First-principles data

The (001) surface of Cr4SnS8 in F-43m (10.0 Å film) was studied in DFT (LDA) (remark: doubtful: it includes the strain energy of another functional's geometry), where its surface formation energy equals 0.50 J m-2.
The (11-20) face of NaFeH3 in P6_3/mmc, #194 (t_film = 7.5 Å) was studied in DFT-PBEsol, where its surface formation energy equals 0.43 J m-2.
Within MS-PBEl, the (110) face of SnTe3 in P4/mmm, #123 (t_film = 15.7 Å) (remark: doubtful: it includes the strain energy of another functional's geometry) is found to have a surface formation energy of 0.13 J m-2.
The (010) surface of MgIrP in P21/c (5.2 Å film) was studied in DFT-HSE06 (remark: doubtful: it includes the strain energy of another functional's geometry), where its surface formation energy equals 1.52 J m-2.
Within MS-B86bl, the (100) surface of YNi2SiP in I4mm (7.7 Å film) (remark: doubtful: it includes the strain energy of another functional's geometry) is found to have a surface formation energy of 1.75 J m-2.
The (100) face of Cu8In in I4/mmm, #139 (t_film = 11.6 Å) was studied in BEEF-vdW (remark: doubtful: it includes the strain energy of another functional's geometry), where its surface formation energy equals 1.39 J m-2.
The (001) face of ordered RhAs0.5Sb0.5 in P2_1/c, #14 (t_film = 8.7 Å) was studied in PET-OMat-S (machine-learned potential), where its surface formation energy equals 1.26 J m-2.
Within SevenNet-0 (machine-learned potential), the (001) face of CaAlF6 in Fm-3m, #225 (t_film = 12.1 Å) is found to have a surface formation energy of 0.21 J m-2.
The (10-10) surface of WCr2 in P63/mmc (8.2 Å film) was studied in r2SCAN+rVV10, where its surface formation energy equals 3.77 J m-2.
The (101) face of Mn2FeB2 in P4/mbm, #127 (t_film = 7.7 Å) was studied in MACE-MPA-0 (machine-learned potential), where its surface formation energy equals 3.17 J m-2.
The (001) surface of LiAlH4 in I41/a (13.0 Å film) was studied in DFT-HSE06, where its surface formation energy equals 0.13 J m-2.
Within DFT-r2SCAN, the (110) face of Nb2VMo in Fm-3m, #225 (t_film = 11.2 Å) is found to have a surface formation energy of 2.50 J m-2.
Within vdW-DF2, the (001) face of Ca2RhF8 in C2/m, #12 (t_film = 4.2 Å) (remark: doubtful: it includes the strain energy of another functional's geometry) is found to have a surface formation energy of 0.48 J m-2.
Within DFT-r2SCAN, the (110) face of RuIr2NiAl4 in P4mm, #99 (t_film = 10.5 Å) is found to have a surface formation energy of 2.18 J m-2.
Within DFT-PBEsol, the (10-10) surface of Sc2Se in P63/mmc (9.2 Å film) is found to have a surface formation energy of 1.22 J m-2.
Within r2SCAN+SOC, the (110) surface of Ca2HgSn in Fm-3m (8.0 Å film) is found to have a surface formation energy of 0.69 J m-2.